Compound  Space group  System  Method  Result
PdGeSb2S6  C2/m  -  r2SCAN+rVV10  formation energy per atom -0.34 eV atom⁻¹
Ti3Ta2Fe10Sn5  No. 139  -  DFT (r2SCAN)  formation energy per atom -0.08 eV atom⁻¹
MgGe2VO6  No. 148  -  r2SCAN+U  K0 195 GPa
Cu2In2O5  No. 18  -  r2SCAN+U  elastic shear modulus 60 GPa; tensile modulus 160 GPa
MnHfN2  P3m1  -  DFT (r2SCAN)  elastic shear modulus 81 GPa; tensile modulus 211 GPa
Zr2Cr3Si5  No. 72  -  DFT (r2SCAN)  computed VBM–CBM gap 0.00 eV
LaCr3Sn  No. 11  -  DFT (r2SCAN)  crystal density 6.57 g/cm3; energy above the convex hull of competing phases 79 meV/atom; atomization energy per atom 3.82 eV atom⁻¹; total density of states (TDOS) at EF 0.33 per eV per atom
Cu3InO6  No. 12  -  DFT (r2SCAN)  formation energy per atom -0.89 eV atom⁻¹
Sr3V5O12  No. 230  -  r2SCAN+U  maximum atomic magnetic moment μ_max 1.62 Bohr magnetons; saturation magnetization 0.32 T; energy of the lowest non-ferromagnetic order relative to the ferromagnetic state 19 meV per magnetic atom
Ba2CoCu2N2  No. 64  -  DFT-PBEsol  magnetization M 0.16 μB/atom
ZnGe(NH3)2S3  No. 146  start: r²SCAN  G0W0@r2SCAN  minimum direct gap from r²SCAN-based G₀W₀ 4.81 eV; G₀W₀/r²SCAN gap difference Eg(direct) − Eg(fundamental) 0.00 eV
YMgAuO3  P3m1  -  DFT (r2SCAN)  volume per atom 14.8 Å^3/atom
LiCa6Ni3O12  No. 148  -  DFT (r2SCAN)  formation energy per atom -2.33 eV atom⁻¹
Sn7Ge3  C2  -  DFT (r2SCAN)  volume per atom 31.3 Å^3/atom
MnSnS2  No. 15  -  r2SCAN+rVV10  volume per atom 22.6 Å^3/atom
YTaF8  No. 15  -  r2SCAN+rVV10  magnetization M 0.00 μB/atom
CaMnSiO4F  No. 2  -  DFT (r2SCAN)  maximum atomic magnetic moment μ_max 3.35 Bohr magnetons; saturation magnetization 0.00 T; energy of the lowest non-ferromagnetic order relative to the ferromagnetic state -19.3 meV per magnetic atom
LuCo  P63/mmc  -  DFT (r2SCAN)  magnetization M 0.00 μB/atom
Li10Rh2H7  No. 123  -  DFT (r2SCAN)  magnetization M 0.00 μB/atom
BiCuO3  R3c  -  hybrid DFT (HSE06)  mean altermagnetic spin-splitting energy calculated with the HSE06 hybrid functional 0.044 eV
BaFe4O7  P63/m  -  DFT (r2SCAN)  computed VBM–CBM gap 1.35 eV
As4Te4  P21/c  (021) surface  r2SCAN+rVV10  surface energy 0.25 J/m2
Sr3AlWN5  No. 15  -  DFT (r2SCAN)  volume per atom 17.1 Å^3/atom
NaMg4  No. 147  -  DFT (r2SCAN)  magnetization M 0.00 μB/atom